compound; symmetry; case; method; remark; result
CuTa; R3̄m, No. 166; +2.25% biaxial strain in the (0001) plane; ADP (force field); doubtful: it relaxed to a cell whose proportions differ from the given one's by over 8%; "strain-induced change in total energy 9.833 meV/atom; direction-averaged in-plane stress σ_ip (positive for tension) 4.284 GPa"
AlCuNBr; I2₁2₁2₁, No. 24; -0.8% biaxial strain in the (001) plane; PBEsol; -; "strain-induced change in total energy 1.313 meV/atom; direction-averaged in-plane stress σ_ip (positive for tension) -1.578 GPa"
Al₂GaAsSb₂; P3m1, No. 156; -0.75% biaxial strain in the (0001) plane; LDA; -; "strain-induced change in total energy 1.235 meV/atom; direction-averaged in-plane stress σ_ip (positive for tension) -1.039 GPa"
NiAg; P4/mmm, No. 123; +2.4% uniaxial strain along [001], other dimensions held; CHGNet 0.3.0 (machine-learned potential); -; "strain-induced change in total energy 4.462 meV/atom; axial stress under uniaxial loading (tensile positive) 3.796 GPa"
Al₂Mo₃Nb₃; R32, No. 155; +2% biaxial strain in the (0001) plane; PET-OMat-S (machine-learned potential); -; "strain-induced change in total energy 9.491 meV/atom; direction-averaged in-plane stress σ_ip (positive for tension) 4.522 GPa"
SnF2; P41212; -1.6% uniaxial strain along [100]; LDA; doubtful: it includes the strain energy of another functional's geometry; strain-induced change in total energy -1.169 meV/atom
SnGe₂SiO₈; P2/m, No. 10; -0.5% biaxial strain in the (001) plane; rigid-ion Morse (force field); -; "strain-induced change in total energy 0.685 meV/atom; direction-averaged in-plane stress σ_ip (positive for tension) -2.256 GPa"
CaMgF4; Cmmm; +3.6% uniaxial strain along [100], other dimensions held; PBEsol; -; "strain-induced change in total energy 8.431 meV/atom; axial stress under uniaxial loading (tensile positive) 5.562 GPa"
hcp Cu; P63/mmc; +2.4% biaxial strain in the (11-20) plane, other dimensions held; PBEsol; doubtful; strain-induced change in total energy 13.42 meV/atom
SnCuAg₂; P2₁/m, No. 11; +3% biaxial strain in the (001) plane; r2SCAN; doubtful; strain-induced change in total energy 6.439 meV/atom
Cu₂AgGe; Pm, No. 6; -4.5% uniaxial strain along [010]; PBE; doubtful; strain-induced change in total energy 6.259 meV/atom
Ca₂H₂ClBr; P4mm, No. 99; -3% biaxial strain in the (001) plane, other dimensions held; r2SCAN+D3(BJ); -; "strain-induced change in total energy 14.98 meV/atom; direction-averaged in-plane stress σ_ip (positive for tension) -4.283 GPa"
TiTa₇C₈; Pmmm, No. 47; -0.8% biaxial strain in the (001) plane; PET-OMat-S (machine-learned potential); -; "strain-induced change in total energy 2.694 meV/atom; direction-averaged in-plane stress σ_ip (positive for tension) -4.912 GPa"
cuprite (Cu₂O); -; +1.2% biaxial strain in the (001) plane; rigid-ion Morse (force field); -; "strain-induced change in total energy -0.304 meV/atom; direction-averaged in-plane stress σ_ip (positive for tension) -0.322 GPa"
SnScSe₂I; I4̄m2, No. 119; +1% uniaxial strain along [001]; LDA; -; "strain-induced change in total energy 0.598 meV/atom; axial stress under uniaxial loading (tensile positive) 0.610 GPa"
Ga3AlP3As; R3m; +3% biaxial strain in the (0001) plane, other dimensions held; PET-OMAD-S+D3(BJ) (machine-learned potential); -; "strain-induced change in total energy 20.88 meV/atom; direction-averaged in-plane stress σ_ip (positive for tension) 5.198 GPa"
ordered Sn₀.₄Ge₀.₂Si₀.₄; Imm2, No. 44; -1.2% uniaxial strain along [100]; PET-OMAD-S (machine-learned potential); -; "strain-induced change in total energy 0.764 meV/atom; axial stress under uniaxial loading (tensile positive) -0.787 GPa"
FeCo7; Fmmm; -2% biaxial strain in the (010) plane; MACE-MPA-0 (machine-learned potential); -; "strain-induced change in total energy 6.264 meV/atom; direction-averaged in-plane stress σ_ip (positive for tension) -5.066 GPa"
Mo₃WTa₃; R3m, No. 160; -0.75% biaxial strain in the (0001) plane; PBEsol; -; "strain-induced change in total energy 2.325 meV/atom; direction-averaged in-plane stress σ_ip (positive for tension) -2.726 GPa"
BiNaO₂; R3̄m, No. 166; +4.5% biaxial strain in the (10-10) plane; SevenNet-0+D3(BJ) (machine-learned potential); -; "strain-induced change in total energy 21.03 meV/atom; direction-averaged in-plane stress σ_ip (positive for tension) 4.703 GPa"
Nb₂TaK₃O₉; Cmmm, No. 65; +1% uniaxial strain along [010], other dimensions held; PET-OMat-S+D3(BJ) (machine-learned potential); -; "strain-induced change in total energy 1.301 meV/atom; axial stress under uniaxial loading (tensile positive) 3.162 GPa"
SnPb₄Se₅; I4/mmm, No. 139; +1.6% biaxial strain in the (001) plane; LDA; -; "strain-induced change in total energy 6.517 meV/atom; direction-averaged in-plane stress σ_ip (positive for tension) 2.255 GPa"
Zr₃Pb₂CaO₉; P4mm, No. 99; -1% biaxial strain in the (001) plane; PBEsol; -; "strain-induced change in total energy 1.760 meV/atom; direction-averaged in-plane stress σ_ip (positive for tension) -1.892 GPa"
BaSiO₃; Amm2, No. 38; +2% biaxial strain in the (001) plane, other dimensions held; MACE-MPA-0 (machine-learned potential); -; "strain-induced change in total energy 8.471 meV/atom; direction-averaged in-plane stress σ_ip (positive for tension) 4.638 GPa"